According to rev-vdW-DF2, CH₂OH* → HCHO* + H* on Pt(111) (remark: this method missed its lab check) has an activation barrier from the adsorbed reactant of 0.75 eV. At the r2SCAN+rVV10//rev-vdW-DF2 level, the reaction SiOH* → OH* + Si* on Mo(321) (remark: the same calculation in rev-vdW-DF2 missed its lab check) shows an activation barrier from the adsorbed reactant of 0.17 eV. At the rev-vdW-DF2 level, CH₂C(C)O* → CH₂* + CCO* on Ru(101̄1) (remark: this method missed its lab check) shows an activation barrier from the adsorbed reactant of 0.67 eV. According to r2SCAN+rVV10//rev-vdW-DF2, CH₃CH₂CH₃* → CH₃CH₂CH₂* + H* on Ir(211) (remark: the same calculation in rev-vdW-DF2 missed its lab check) has an activation barrier from the adsorbed reactant of 0.24 eV and an energy of the transition state relative to the gas-phase reactant of -0.47 eV. At the optB88-vdW//rev-vdW-DF2 level, the reaction SiF3N(CH3)2* → N(CH3)2* + SiF3* on Si-terminated CoSi2(111) (remark: the same calculation in rev-vdW-DF2 missed its lab check; only an estimate, as no saddle converged) shows an activation barrier from the adsorbed reactant of 1.06 eV and an energy of the transition state relative to the gas-phase reactant of 0.44 eV. At the optB88-vdW//rev-vdW-DF2 level, dissociation of adsorbed AlH(CH₃)₂Cl into AlH(CH₃)₂* and Cl* on Al-terminated θ-CuAl₂(001) (remark: the same calculation in rev-vdW-DF2 missed its lab check; an adsorbate has partly split) shows an activation barrier from the adsorbed reactant of 0.27 eV. At the r2SCAN+rVV10//rev-vdW-DF2 level, Ti(CH₃CH(CH₃)O)* → Ti* + CH₃CH(CH₃)O* over the N/Ti-terminated TiN (100) surface (remark: the same calculation in rev-vdW-DF2 missed its lab check) shows an activation barrier from the adsorbed reactant of 1.58 eV. According to RPBE//rev-vdW-DF2, the reaction CNH* → NH* + C* on Si-terminated tetragonal WSi2(112) (remark: the surface itself rearranges; the barrier may be too low, as DFT didn't follow the whole path) has an activation barrier from the adsorbed reactant of 0.94 eV. At the optB88-vdW//rev-vdW-DF2 level, the reaction RhCp(CO)2* → Rh(CO)2* + (Cp)* on Rh(111) precovered with 1.3 (Cp) per nm² (1.57 nm² cell) (remark: the same calculation in rev-vdW-DF2 missed its lab check on clean surfaces' barriers; it may split as it lands; DFT didn't follow the whole path) shows an activation barrier from the adsorbed reactant of 0.52 eV. According to RPBE//rev-vdW-DF2, C₂H₅* dissociation to CH₃CH* and H* on the Mo/N termination of β-Mo₂N(001) has an activation barrier from the adsorbed reactant of 0.80 eV. At the RPBE//rev-vdW-DF2 level, the reaction NbH3(Cp)* → NbH3* + (Cp)* on Si-terminated NbSi2(10-12) (remark: the surface itself rearranges; only an estimate, as no saddle converged) shows an activation barrier from the adsorbed reactant of 2.74 eV. According to r2SCAN+rVV10//rev-vdW-DF2, the reaction SiHN(C(CH3)(NCH(CH3)2))(CH(CH3)2)* → iPr-amd* + SiH* on Ni/Si-terminated NiSi(010) (axes b < a < c) (iPr-amd: N,N'-diisopropylacetamidinate) (remark: the same calculation in rev-vdW-DF2 missed its lab check) has an activation barrier from the adsorbed reactant of 0.23 eV. At the rev-vdW-DF2 level, SiCl₂I* → SiClI* + Cl* on C49 TiSi₂(021) (Si-terminated, a < c < b setting) (remark: this method missed its lab check; the surface itself rearranges; a bond is so stretched that an adsorbate may be little more than its pieces; the barrier may be far too high, as the path may not begin at the reactant's lowest pose) shows an activation barrier from the adsorbed reactant of 0.57 eV. At the optB88-vdW//rev-vdW-DF2 level, the reaction AlH(CH3)2Cl* → Al(CH3)2Cl* + H* on Al/Co-terminated CoAl(110) (remark: the same calculation in rev-vdW-DF2 missed its lab check; the barrier may be too low, as DFT didn't follow the whole path) shows an activation barrier from the adsorbed reactant of 0.33 eV. According to optB88-vdW//rev-vdW-DF2, the reaction Ni(CH3N(CH2)CH2CH(CH3)O)* → Ni* + CH3N(CH2)CH2CH(CH3)O* on Ni-terminated δ-Ni2Si(100) (axes b < a < c) (remark: the same calculation in rev-vdW-DF2 missed its lab check; the barrier may be too low, as DFT didn't follow the whole path; DFT didn't follow the whole path) has an activation barrier from the adsorbed reactant of 1.02 eV. According to rev-vdW-DF2, CH₃C(N)(O)N* → CH₃C(N)N* + O* on Cu(111) (remark: this method missed its lab check) has an activation barrier from the adsorbed reactant of 0.15 eV.